Computed values

Q: What does DD-PBE0 on HSE06 geometries give for Cu_Si in Si (silicon) (charge -2, spin 1/2, about Cs symmetry, nucleus: Si with 4 Si at 2.36 to 2.37 Å, 2.37 Å from the atom with the most spin, mean of 2 alike)?
A: The atomic spin population (Voronoi partitioning) is 0.029 electrons.

Task: estimate the DFT-HSE06 result for a nearest-neighbor V_O–Hf_Si pair in low quartz (silica) (charge +1, spin 1/2, about C1 symmetry, nucleus: Hf with 3 O at 1.88 Å, part of the defect, 3.02 Å from the atom with the most spin) (remark: this charge is never the stable one).
Answer: atomic spin population (Voronoi partitioning) 0.286 electrons, local s-channel spin population (PAW-sphere projection) 0.009 electrons, PAW-sphere p spin population of the atom 0.015 electrons and atomic d spin population ρd (PAW sphere) 0.088 electrons

Task: estimate the DFT-HSE06 result for Ru_i in monoclinic hafnium oxide [P2_1/c] (charge +1, spin 1/2, about Ci symmetry, nucleus: Hf with 7 O at 2.04 to 2.24 Å, 7.03 Å from the atom with the most spin, mean of 2 alike).
Answer: atomic spin population (Voronoi partitioning) 0.000 electrons

Task: estimate the r2SCAN on HSE06 geometries result for Cu on Si's site in zinc-blende SiGe [F-43m] (an ordered alloy, charge 0, spin 1/2, about Cs symmetry, nucleus: Ge with 4 Si at 2.40 to 2.41 Å, 3.95 Å from the atom with the most spin) (remark: not the lowest state that a search found; not HSE06's ground state; probably depends on the cell's size; a mean over unlike nuclei or directions; sensitive to the k-mesh).
Answer: atomic spin population (Voronoi partitioning) 0.029 electrons

Task: estimate the r2SCAN on HSE06 geometries result for a nearest-neighbor V_O–V_O pair in zircon-type hafnium silicate (charge +1, spin 1/2, about C2v symmetry, nucleus: Hf with 6 O at 2.09 to 2.21 Å, 2.93 Å from the atom with the most spin).
Answer: atomic spin population (Voronoi partitioning) 0.091 electrons

Task: estimate the DFT-HSE06 result for a nearest-neighbor V_N–Mg_Si pair in beta-silicon nitride (charge 0, spin 1/2, on the N site with 3 Si at a mean 1.73 Å, about Cs symmetry, nucleus: Si with 3 N at 1.69 Å, 3.42 Å from the atom with the most spin) (remark: this charge is never the stable one).
Answer: atomic spin population (Voronoi partitioning) 0.245 electrons, local s-channel spin population (PAW-sphere projection) 0.015 electrons, PAW-sphere p spin population of the atom 0.048 electrons and atomic d spin population ρd (PAW sphere) 0.015 electrons

Task: estimate the DFT-HSE06 result for Cu_Si in 4H-silicon carbide [P6_3mc] (4H polytype, charge +1, spin 1, on the hexagonal site of Si, about C1 symmetry, nucleus: Si with 4 C at 1.88 to 1.89 Å, 1.88 Å from the atom with the most spin).
Answer: atomic spin population (Voronoi partitioning) 0.006 electrons, local s-channel spin population (PAW-sphere projection) -0.002 electrons, PAW-sphere p spin population of the atom -0.005 electrons and atomic d spin population ρd (PAW sphere) 0.008 electrons

Q: What does DD-PBE0 on HSE06 geometries give for N_O in sinoite (disilicon dinitride oxide) (charge +1, spin 1, about Cs symmetry, nucleus: Si with 1 O at 1.62 Å and 3 N at 1.71 to 1.74 Å, 4.17 Å from the atom with the most spin, mean of 2 alike) (remark: HSE06, which gave the structure, may spread the hole too far)?
A: The atomic spin population (Voronoi partitioning) is 0.003 electrons.

Task: estimate the DFT-HSE06 result for V_Sn in cassiterite (tin dioxide) (charge -3, spin 1/2, about C1 symmetry, nucleus: Sn with 6 O at 2.04 to 2.08 Å, 3.97 Å from the atom with the most spin).
Answer: atomic spin population (Voronoi partitioning) 0.000 electrons

Q: What does DD-PBE0 on HSE06 geometries give for N_O in hexagonal lanthanum oxide (charge 0, spin 1/2, on the O site with 6 La at a mean 2.73 Å, about D3d symmetry, nucleus: La with 7 O at 2.36 to 2.74 Å, 4.78 Å from the atom with the most spin, mean of 6 alike)?
A: The atomic spin population (Voronoi partitioning) is 0.000 electrons.

Task: estimate the PBEsol on HSE06 geometries result for V_As in GaAs (gallium arsenide) (charge +2, spin 1/2, about C3v symmetry, nucleus: As with 4 Ga at 2.45 to 2.46 Å, 6.02 Å from the atom with the most spin, mean of 3 alike) (remark: this charge is never the stable one).
Answer: atomic spin population (Voronoi partitioning) 0.009 electrons

Task: estimate the PBEsol on HSE06 geometries result for Al on Zr's site in HfZrO4 [Pc] (polar orthorhombic phase, Hf and Zr in alternate (001) planes, charge +1, spin 1, about C1 symmetry, nucleus: Hf with 7 O at 2.09 to 2.21 Å, 2.17 Å from the atom with the most spin) (remark: a lower, rearranged state exists).
Answer: atomic spin population (Voronoi partitioning) -0.011 electrons

Q: What does DD-PBE0 on HSE06 geometries give for Cu_Zr in monoclinic zirconia [P2_1/c] (charge +1, spin 1, about C1 symmetry, nucleus: Cu with 4 O at 1.80 to 1.84 Å, part of the defect, 1.84 Å from the atom with the most spin) (remark: a lower, rearranged state exists)?
A: The atomic spin population (Voronoi partitioning) is 0.011 electrons.

Q: What does r2SCAN on HSE06 geometries give for a nearest-neighbor V_In–Si_Ga pair in InGaZnO4 (IGZO) [P2/m] (Ga and Zn ordered in rows, charge -1, spin 1/2, on the In site with 6 O at a mean 2.19 Å, about C1 symmetry, nucleus: Si with 4 O at 1.62 to 1.68 Å, part of the defect, 3.82 Å from the atom with the most spin)?
A: The atomic spin population (Voronoi partitioning) is 0.000 electrons.